Computed values

Y4CuZn [P4/mmm] was studied in r²SCAN, where its B0 equals 55 GPa.
Within r²SCAN, Pd6SbTe2 [I4mm] is found to have a B0 of 101 GPa.